Calculated properties

We ran DD-r²SCAN on Ir on Al's site in wurtzite AlN (P63mc) (net spin 0 μB at charge +2 and 1 μB at charge +1) (remark: such values missed their lab check) and found that its vertical PL energy, conduction band electron captured by the defect at q = +2 is 3.87 eV, its E_opt (vertical), electron photoionization to the conduction band from charge +1 is 5.45 eV, its E_em for hole capture at q = +1 (vertical, if radiative) is 1.20 eV and its vertical optical ionization energy, hole to the valence band, initial charge state +2 is 2.78 eV.
We ran r²SCAN on bcc Mo Σ9 (221)[1-10] symmetric tilt grain boundary, W diffusion (remark: this method missed its lab check) and found that its E_m of the substitutional W–Mo vacancy pair along [1-10] is 1.69 eV, its E_m of the substitutional W–Mo vacancy pair along [11-4] is 2.25 eV, its migration activation energy E_m of interstitial(cy) W parallel to [1-10] is 1.05 eV and its migration activation energy E_m of interstitial(cy) W parallel to [11-4] is 2.63 eV.
When an N vacancy near the interface of Si2N2O on Si(001) (0.4 Å into the amorphous Si2N2O from interface 1, at a site bonded to 3 Si) is calculated with r²SCAN (remark: one site in one model; a metastable level in HSE06; the same calculation in HSE06 missed its lab check), the 0/-1 trap level above the silicon valence band edge is 0.75 eV.
We ran HSE06 on Se-site Si in free-standing 1T-SnSe₂ single layer (remark: the carrier is lower when delocalised; one charge is never the lowest in HSE06 (negative U); such values missed their lab check) and found that its charge-state transition level (-/2-) referenced to the VBM is 2.04 eV, its charge-state transition level (-/2-) under the CBM is -0.52 eV and its absolute (-1/-2) transition level (vacuum level = 0) is -4.54 eV.
We ran r²SCAN+rVV10 on the band of the O-H stretch of OH bonded to Hf (the 3rd highest in wavenumber of 3 such; one mode per cell) at the reacting site before the step Hf-O-H* + ZnEt2 → Hf-O-ZnEt* + C2H6 (earlier: HfCl4 binds at O-H and loses Cl as HCl, then H2O replaces the grafted group's Cl with OH, releasing HCl (three times)) on α-cristobalite SiO₂(101) slab bearing 4.9 single silanols (≡Si-OH) per square nanometer of surface (1.6 nm² surface cell) (remark: such values missed their lab check in r2SCAN+rVV10) and found that its harmonic vibrational wavenumber ν̃ is 3807 cm⁻¹, its anharmonic frequency (Morse estimate) is 3623 cm⁻¹ and its harmonic wavenumber after deuteration (H → D) is 2771 cm⁻¹.
We ran optB88-vdW//rev-vdW-DF2 on atomic Br on Si-terminated Mo₃Si(110) with 14.8 Si per nm² preadsorbed (supercell area of 1.35 nm²) (remark: the same calculation in rev-vdW-DF2 missed its lab check on clean surfaces; the surface itself rearranges; the layer has a lower arrangement that the search missed) and found that its adsorbate binding energy (negative = attractive) is -2.97 eV and its adsorption energy penalty vs. the clean surface (positive = weaker binding) is -0.04 eV.
We ran r²SCAN on an O atom (bonded to 1 In and 2 Ga; 3.24 Å from the defect) at interstitial H (charge +1; as a hydroxyl; nearest metals Ga at 2.5 Å, Zn at 2.6 Å, Zn at 2.8 Å, In at 2.9 Å and In at 2.9 Å) in non-crystalline In–Ga–Zn oxide with [In]:[Ga]:[Zn] = 2:3:1 (remark: not checked against measurements; a learned potential made the glass; without the cell's charged background, about 0.2 eV higher per unit of positive charge; with the core hole its sign may differ) and found that its initial-state O 1s core-level binding energy shift relative to the O average in the defect-free film is 0.11 eV and its initial-state ΔBE(O 1s) vs. the same atom without the defect is 0.02 eV.
We ran transition-state theory on HSE06-D3(BJ)//r²SCAN+rVV10 on the reaction O-InMe2* + N2O → O-InMe(OMe)* + N2 (oxidant's insertion; following O-H* + InMe3 → O-InMe2* + CH4; the grafted In is bonded to one O and one OH of the surface) on In₂O₃(111) (bixbyite, hydroxylated, 3.4 bridging OH per nm²) (cell area 1.78 nm²) (remark: not checked against measurements) and found that its log_10 k(300 °C) for barrier crossing by the adsorbed reactant (k in s⁻¹) is -7.4 and its log_10 k(400 °C) for barrier crossing by the adsorbed reactant (k in s⁻¹) is -4.3.
We ran HSE06//r²SCAN+rVV10 on the removal of one surface atom as ZrCl4(g) on reorganized form of the bare monoclinic ZrO₂ (001) facet after removal of 5.6 O/nm² and addition of 2 Cl in place of each (1.07 nm² supercell) (remark: not checked against measurements; a rebuilt layer, which a real surface needn't reach; an upper bound) and found that its energy of removal at the most favourable site found, using surface ligands where any are needed is 1.98 eV.
When a Ni-on-Sn substitution in tetragonal rutile tin dioxide (charge -1, spin 3/2, about D2h symmetry, nucleus: Sn with 6 O at 2.03 to 2.09 Å, 3.68 Å from the atom with the most spin, mean of 4 alike) is calculated with PBEsol on HSE06 geometries (remark: the ground state is unsure; the isotropic part lacks core polarization), the isotropic ¹¹⁹Sn hyperfine coupling constant A_iso is -15.1 MHz and the ¹¹⁹Sn dipolar hyperfine coupling T (A∥ = a_iso + 2T) is -1.89 MHz.
We ran rev-vdW-DF2 on the band of the antisymmetric Al-C stretch of CH3 bonded to Al (one mode per cell) at the reacting site after the step O-SiMe3* + AlMe3 → O-AlMe2* + SiMe4 (earlier: SiMe3(NMe2) binds at O-H and loses NMe2 as HNMe2) on OH-terminated α-Al₂O₃(0001) with 15.3 bridging OH nm⁻² (1.4 nm² surface cell) (remark: the product may have lower forms) and found that its average length of the stretching bonds is 2.007 Å.
When a single Sn adatom on the Pd(111) surface is calculated with transition-state theory on r²SCAN+rVV10 with PBEsol's prefactor (remark: this method missed its lab check on barriers; the slab's magnetism may be an artefact; only a scale, as the barrier is under 3 kT), the per-path rate constant for hopping in the lowest-barrier direction at 400 °C is 1.6e+11 s⁻¹.
When interstitial Ar in cubic BAs (F-43m) is calculated with HSE06 (remark: the carriers may be the host's own; a lower state may be missing; not converged with the cell's size; this method missed its lab check), the charge-state transition level (+/0) referenced to the VBM is 0.68 eV and the charge-state transition level (+/0) under the CBM is 1.15 eV.
We ran LAK with a full core hole on r²SCAN geometries on an O atom (neighbours Ga at 1.87 Å (which has 4 O), Zn at 1.95 Å (5 O), Zn at 2.12 Å (4 O), Zn at 2.15 Å (4 O)) in non-crystalline In–Ga–Zn oxide with [In]:[Ga]:[Zn] = 1:3:2 (melt-quench model no. 6, without defects, 1 eV smearing, energy calibration from the experimental ZnO peak position) (remark: such values missed their lab check; a learned potential made the glass) and found that its E_onset (O K-edge, σ = 0.25 Mb) is 532.38 eV, its centre of gravity of the oxygen K-edge X-ray absorption spectrum over 528–548 eV is 538.46 eV, its O K-edge XAS peak position (1st of 2 peaks) is 534.6 eV and its O K-edge XAS peak position (peak 2 of 2) is 545.2 eV.
When Ru on Ti's site in rutile TiO2 (P42/mnm) (charge 0, spin 1, about D2h symmetry, nucleus: Ru with 6 O at 1.94 to 2.00 Å, part of the defect and with the most spin) is calculated with r²SCAN on HSE06 geometries (remark: not checked against measurements), the ¹⁰¹Ru nuclear quadrupole coupling constant e²qQ/h is 132 MHz.
When the ML GaSe/ML Al₂Se₃ vdW heterostructure (Al₂Se₃ in the polar α-In₂Se₃ phase) (1×1 stacked on 1×1, lattice mismatch accommodated by straining the polar layer, polarized away from GaSe with its sixfold-coordinated side in contact) is calculated with rev-vdW-DF2 (remark: not checked against measurements), the E_v vs. top-surface vacuum level is -5.890 eV and the vacuum-aligned CBM (top-side vacuum reference) is -4.981 eV.